crystal, symmetry, system, method, remark, result, experiment
wurtzite ZnSe, P63mc, "(10-10) surface, 13.8 Å film", GGA-PBE, doubtful: it includes the strain energy of another functional's geometry, γ_surf 0.27 J m-2, "ZnSe (F-43m): surface energy 0.6 J/m² ((110) face, fracture energy, fracture experiments)"
ordered WS1.5Se0.5, #8, "2D form, thickness of 3 layers", LDA, doubtful, CBM depth below vacuum 3.83 eV, -